Calculated properties

Gd8RhTa7O32 (P1) by r2SCAN → compression modulus 134 GPa
ThZr₂O₆ (C2/m) by r2SCAN → compression modulus 142 GPa
OsSi₂P₄ (P1) by r2SCAN → ΔHf -0.31 eV/atom
CsLa₂Ni₄As₄O₂ (I4/mmm) by r2SCAN → ΔHf -1.43 eV/atom